First-principles data

r²SCAN gives MgLaSn [P4/nmm] a calculated band gap of 0.00 eV.
GGA-PBEsol gives Ni substituting for Al in Ag9Al2Sn [P4/mmm] (1 in 4) a density of states within about 0.4 eV of the Fermi level of 0.357 states/eV per atom.
HSEsol gives a neutral interstitial H atom (H$_{i}$) in Co$_4$ZrHf$_2$Si$_4$ [No. 71] (33 atoms/cell) a density of states within about 0.4 eV of the Fermi level of 0.395 states/eV per atom.
N12-SX predicts that TiSn3S8 [P2/m] has a calculated smallest direct gap of 1.675 eV.
RS-DDH predicts that S substituting for O in BaMoO4 [I41/amd] (1 in 32) has a calculated widest gap near the Fermi level of 5.678 eV and a calculated gap between filled and empty levels of 5.678 eV. Experimentally, undoped BaMoO4 (scheelite, I41/a) has an optical gap of 4.5 eV (powder, ball-milled 5 h at 500 rpm, crystallite size 24 nm, UV-Vis absorption).
r²SCAN predicts that neutral Mo on the Ti site (Mo$_{Ti}$) in Co$_6$MoTi [No. 123] (32 atoms/cell) has a density of states within about 0.4 eV of the Fermi level of 0.806 states/eV per atom.
AM05 gives a neutral Mg vacancy (2-fold site) in Mg7Au2In [I4/mmm] (50-atom cell) (remark: doubtful: a label or description may not fit the structure that was computed) a density of states within about 0.4 eV of the Fermi level of 0.378 states/eV per atom.
r²SCAN+rVV10 predicts that Sc$_4$AsSe$_4$(110) surface [No. 87] (t$_{film}$ = 6.0 Å) has a calculated band gap of 0.00 eV.
DFT-LDA gives the (010) surface of Co2Ge3 [C2/c] (9.9 Å film) a work function of 4.60 eV.
HSE predicts that a substitutional Sn impurity at the Al site (Sn$_{Al}$) (site 1 of 6) in Al$_6$Cu$_3$Rh [No. 156] (substituted fraction x = 1/18) has a density of states within about 0.4 eV of the Fermi level of 0.175 states/eV per atom.
GGA-PBEsol predicts that Ag$_3$Zr$_2$(100) surface [No. 129] (t$_{film}$ = 3.5 Å) has a density of states within about 0.2 eV of the Fermi level of 0.981 states/eV per atom.
GGA-PBEsol predicts that the (110) surface of Ti4TaRu5 [P4/mmm] (6.5 Å film) has a surface energy of 2.77 J/m2.
rev-vdW-DF2 gives a neutral Sn interstitial (Sn$_{i}$) in Sn$_2$PdZr$_6$ [No. 157] (pure-element reservoirs, 27-atom supercell) (remark: doubtful: it includes the strain energy of another functional's geometry) a defect formation energy of 1.66 eV.
SG4 predicts that Ga4AlP3As2 [F222] has a volume of 21.0 Å³/atom.
DFT-LDA gives Al$_2$CuNiCo [No. 156] a density of states within about 0.4 eV of the Fermi level of 0.593 states/eV per atom.
PET-MAD-S 1.6+D3(BJ) (machine-learned potential) predicts that Zn$_2$HgSeTe$_2$ [No. 8] has an energy of formation of -0.48 eV/atom.
BEEF-vdW predicts that σ-Ni$_2$P$_2$O$_7$ (remark: not the ground state) has a net moment of 0.36 μB/atom.
GGA-PBEsol gives Ru2CuZn9 [P4/mmm] a density of states within about 0.4 eV of the Fermi level of 0.411 states/eV per atom.
SevenNet-0 (machine-learned potential) predicts that a substitutional F impurity at the N site (F$_{N}$) in Zr$_2$HfN [No. 166] (substituted fraction x = 1/7) has a substitution energy of 0.44 eV.
HSE gives a substitutional Mn impurity at the Ge site (Mn$_{Ge}$) in NbGe$_2$ [No. 153] (substituted fraction x = 1/18) a density of states within about 0.4 eV of the Fermi level of 0.276 states/eV per atom, a spin polarisation near the Fermi level of -4.23 %, a net spin moment of the cell of 4.113 μB and a largest spin moment on one atom of 4.214 μB.
GGA-PBEsol gives chalcopyrite AgGaSe2 [I-42d] a bulk modulus of 60 GPa. Experimentally, it has a bulk modulus of 65 GPa (chalcopyrite).
HSE gives Al substituting for Sn in Hf5SnSb2 [C2/c] (1 in 4) a density of states within about 0.4 eV of the Fermi level of 0.508 states/eV per atom.
TM predicts that LiLa2RuO6 [C2/m] (remark: not the ground state) has a calculated widest gap near the Fermi level of 0.463 eV and a calculated gap between filled and empty levels of 0.463 eV.
HISS predicts that AuPd$_4$Nb$_5$(110) surface [No. 123] (t$_{film}$ = 7.9 Å) has a calculated band gap of 0.00 eV.
GGA-PBEsol gives neutral Cu on the Nb site (Cu$_{Nb}$) in AlCuNb [No. 107] (pure-element reservoirs, 27-atom supercell) a defect formation energy of 1.08 eV.
GGA-PBEsol gives Sc7CoCl12 [R-3] a calculated gap between filled and empty levels of 0.083 eV.
GGA-PBEsol gives Bi$_2$In$_2$Au$_3$(001) surface [No. 12] (t$_{film}$ = 5.7 Å) a surface energy of 0.30 J/m2.
SCAN+rVV10 predicts that S substituting for P in Ba2P [Cmce] (1 in 8) (remark: doubtful: it includes the strain energy of another functional's geometry) has a substitution energy of -1.73 eV.
r²SCAN predicts that Co$_3$Fe$_4$ [No. 166] has an energy of formation of -0.19 eV/atom.
HSE predicts that AuCuLaGe$_2$(100) surface [No. 119] (t$_{film}$ = 4.3 Å) (remark: doubtful) has a work function of 4.04 eV.
r²SCAN+rVV10 gives Pt$_2$Co(100) surface [No. 139] (t$_{film}$ = 6.7 Å) a calculated band gap of 0.00 eV.
r²SCAN gives a film, in (10-10) orientation, of InRuLa$_3$ (~13 Å thick, indexed on the ordered crystal's axes) a density of states within about 0.2 eV of the Fermi level of 0.724 states/eV per atom.